First-principles data

| Crystal | Space group | System | Functional | Result |
|---|---|---|---|---|
| orthorhombic PbB4O7 | Pmn2_1, no. 31 | V(Pb) | r²SCAN with HSE06 band edges | (2−/−) thermodynamic transition level above the valence band edge 1.24 eV; (2−/−) thermodynamic transition level below the conduction band edge 4.39 eV |
| rhombohedral CsBiF6 | R-3, no. 148 | Zr(Bi), in the growth environment that most promotes this defect | r²SCAN with HSE06 band edges | defect formation energy E^f for a mid-gap Fermi level 1.95 eV |